According to optB88-vdW//rev-vdW-DF2, the Al(C2H5)3 adsorbate on the RhAl(110) slab with mixed Al–Rh termination and a pre-existing adlayer of 3.0 CH2CHCH2 units per nm² (surface cell area 1.01 nm²) (remark: the same calculation in rev-vdW-DF2 missed its lab check on clean surfaces; it may split as it lands) has a ΔE_ads (negative for stable adsorption) of -1.20 eV and a change in adsorption energy relative to the clean surface (positive = weaker binding) of 0.52 eV.
According to B3LYP-D4/C-PCM with no outer waters, the TeO2F(OH)²⁻ ion in water solution (sawhorse geometry, spin singlet) has a d(Te–F) of 2.235 Å, a Te–O(oxo) bond distance of 1.883 Å and a Te–O(hydroxide) bond distance of 2.134 Å.
At the RPBE level, nickel substituted for aluminum at the coincidence interface of RhAl(110) and oxygen-terminated alpha-quartz SiO2(0001) (solute coverage 1 atom per 1.25 nm², 10:6 coincidence cell, 0° rotation, SiO2 strained 0.9% and -1.1%) (remark: the same calculation in r2SCAN missed its lab check; an idealized interface, with no sites tried inside the SiO2; the partner has distorted; the conductor would break within itself first; the fracture surfaces are metastable; the bare oxygen-rich face may have a lower form) shows a Rice-Wang ΔW_sep per solute, solute retained on the cleaved RhAl surface (< 0 embrittling) of -1.28 eV.
According to PBEsol ΔSCF on r²SCAN+rVV10 geometries, a Cl atom (bonded to 3 Co of the surface) of adsorbed atomic Cl on bare Co(0001) (coverage 1.19 per nm²) (remark: not checked against measurements) has a Cl 2p3/2 binding energy shift relative to Cl bonded to H in gas-phase HCl (work function of the adsorbate-free surface added) of -3.52 eV.
At the r²SCAN+rVV10 level, the reaction S-S + HBr → S-Br + H-S of one molecule with one S-S bond in non-crystalline GeS2 (d(S–S) = 2.06 Å for a single typical bond, attacked S: 1 S, 1 Ge, leaving S: 1 S, 1 Ge, 94° to the bond) (remark: barely checked against measurements; a learned potential made the glass; probably about 0.2 eV too low, to judge by coupled cluster on molecules) shows a reaction barrier measured from the free molecule and the empty glass of 1.25 eV and a barrier to reaction from the molecule's energetically most favourable state beside the bond of 1.63 eV.
According to HSE06//r²SCAN+rVV10, a single sodium adatom on the chlorine-terminated (111) surface of silicon (one chlorine atom per top-layer atom) (remark: the same calculation in r2SCAN+rVV10 missed its lab check on barriers; the program warned about an electronic state; may depend on the cell and k-mesh) has a lowest hopping diffusion barrier of 0.161 eV.
At the r2SCAN level, an In atom (bonded to 6 O; 3.59 Å from the defect) at an O vacancy holding one H (charge +1; as H on metal; the missing O was bonded to 2 In and 1 Ga; nearest metals Ga at 1.8 Å, In at 2.1 Å, In at 2.6 Å, In at 3.2 Å and In at 3.7 Å) in amorphous 3:1:1 indium-gallium-zinc oxide (remark: not checked against measurements; a learned potential made the glass; without the cell's charged background, about 0.2 eV higher per unit of positive charge; with the core hole its sign may differ) shows an initial-state contribution to the In 1s binding energy shift from the average over In atoms in the defect-free film of -0.30 eV and an In 1s binding energy shift without final-state effects, relative to the same atom in the absence of the defect of 0.03 eV.
At the r2SCAN level, P21/c-phase ZrO2 with 6.25% of the cation sites taken by La and 3.12% of the anion sites taken by Cl (σ = 0, single SQS configuration, Zr30La2O62Cl2) (remark: not checked against measurements) shows an ε_∞ (mean) of 4.91.
At the r2SCAN level, Ru-segregated Ir(111)/wz-AlN(000-1) coincidence interface, N-terminated (solute coverage 1 atom per 0.77 nm², 4:3 coincidence cell, 30° rotation, AlN strained 1% and 1%) (remark: this method missed its lab check; an idealized interface, with no sites tried inside the AlN; the fracture surfaces are metastable; includes a transfer of charge that parted faces wouldn't have) shows a Rice-Wang ΔW_sep per solute, solute retained on the cleaved AlN surface (< 0 embrittling) of 0.84 eV and a W_sep(segregated) − W_sep(clean) per unit area, solute on the AlN fracture surface of 0.18 J/m².
According to rev-vdW-DF2, the band of the Si-O stretch of OH bonded to Si (mixed with the motion of the slab's own bonds; the higher in wavenumber of 2 such; 2 modes per cell) at the reacting site after the step O-SiMe3* + HfCl4 → O-HfCl3* + SiMe3Cl (earlier: SiMe3(NMe2) binds at O-H and loses NMe2 as HNMe2) on low-cristobalite SiO2(101) (single-silanol coverage: 4.9 nm⁻²) (cell area 1.6 nm²) (remark: such values missed their lab check in r2SCAN+rVV10; the product may have lower forms) has an intensity-weighted average harmonic wavenumber of 958 cm-1.
According to ωB97M-V/C-PCM//B3LYP-D4 with no outer waters and a literature proton hydration energy, the reaction [Ag(CH2N5)(H2O)](aq) ⇌ [Ag(CH2N5)(OH)]⁻(aq) + H⁺(aq) (ligand, in any protonation state: 5-aminotetrazolate) (remark: the same calculation in ωB97M-V/SMD missed its lab check) has an acid dissociation constant (pKa) at 25 °C of 9.7.
According to LDA, Zn-Zr co-doped wurtzite GaN with 16.7% Zn and 16.7% Zr on the cation sites ((0001) film, in-plane biaxial strain 0%, a single quasi-random Ga32Zn8Zr8N48 configuration, best (lowest) unconstrained path found for reversing P in 48 f.u.) (remark: not checked against measurements) has an energy barrier to polarisation reversal, ΔE_b of 88.3 meV per formula unit.
According to r2SCAN, InGaZnO4 (R3m) with Mn on 11.1% of the Zn sites (1.4×10²¹ cm⁻³) (crystal with Ga and Zn in separate layers, periodic array of neutral dopants, at the undoped r2SCAN lattice, no spin-orbit coupling) (remark: not checked against measurements) has a ratio of doped to pristine conduction band velocity where E_F would lie with one electron per dopant, corrected for the array's zone folding of 0.99, a spectral weight of the unfolded conduction band at the hypothetical E_F for n = N_dopant of 99 %, a proportion of conduction-band wavefunction weight on Mn sites at E_F assuming one electron per dopant of 0.8 % and a CB weight on replaced host atom (undoped, at E_F for n = N_dopant) of 0.8 %.
According to RPBE on r²SCAN geometries, Zn on Al's site in Ti2AlN (P63/mmc) (remark: not checked against measurements) has a solution energy of Zn relative to bulk Zn and bulk Al of 0.50 eV.
At the HSE06 on r²SCAN+rVV10 geometries level, polar orthorhombic (Pca21) ZrO2 with Tm on 6.25% of the cation sites and compensating vacancies on 1.56% of the O sites (σ = 0, single SQS configuration, Zr30Tm2O63) (remark: not checked against measurements; 4f levels left out) shows a calculated band gap (counting any defect levels) of 4.8 eV.
At the r²SCAN+rVV10 level, the reaction In-O + HCl → In-Cl + H-O of one molecule with one In-O bond in non-crystalline In2O3 (one representative bond of length 2.27 Å between the attacked In (bound to 5 O) and the departing O (bound to 4 In, at 89°, 92° and 115° to the bond)) (remark: a learned potential made the glass; other bonds change too; the molecule falls apart with no barrier) shows a zero-point energy correction to the reaction energy (relative to the free gas and the empty glass) of 0.18 eV.